Computed values

Ag3VO4 (space group C2/c), temperature: 900, carriers: electrons, doping: 19; r2SCAN; thermoelectric power factor (PF) anisotropy ratio, best/worst axis, with electron doping optimised for the best axis (AMSET, T = 900 K) 1.9; peak n-type ZT at 900 K with an assumed lattice thermal conductivity 0.39; electron deformation potential 2.8 eV; electronic contribution to the dielectric constant as entered in AMSET 5.7; relative permittivity ε_r (static, AMSET input) 10.4; effective polar-optical-phonon (POP) energy 28 meV
Ca₂BiF (space group No. 14), temperature: 900, carriers: electrons, doping: 19; r2SCAN; thermoelectric power factor (PF) anisotropy ratio, best/worst axis, with electron doping optimised for the best axis (AMSET, T = 900 K) 1.9; peak n-type ZT at 900 K with an assumed lattice thermal conductivity 0.46; electron deformation potential 2.2 eV; electronic contribution to the dielectric constant as entered in AMSET 7.7; relative permittivity ε_r (static, AMSET input) 20.1
ScSb₃Te₆ (space group No. 166), temperature: 900, carriers: electrons, doping: 19; r2SCAN; thermoelectric power factor (PF) anisotropy ratio, best/worst axis, with electron doping optimised for the best axis (AMSET, T = 900 K) 15.4; peak n-type ZT at 900 K with an assumed lattice thermal conductivity 0.98; electron deformation potential 0.4 eV; electronic contribution to the dielectric constant as entered in AMSET 21.3